Simulation summary

Q: What does DFT-HSE06 give for Ba2MgSeO6 (Fm-3m, no. 225)?
A: The reflectance at 589 nm is 11.14 %, the refractive index at 589 nm is 2.002, the extinction coefficient at 589 nm is 0.000, the refractive index at 193 nm is 2.022 and the extinction coefficient at 193 nm is 0.062.

Task: estimate the mBJ result for InAl2P3 (Imm2, no. 44).
Answer: computed band gap 2.28 eV

Q: What does DFT-HSE06 give for Pr2S2Te (I4/mmm, no. 139)?
A: The computed band gap is 1.53 eV.

Task: estimate the DFT (LDA) result for ZnHg4Se2Te3 (I-4m2, no. 119).
Answer: formation energy -0.16 eV per atom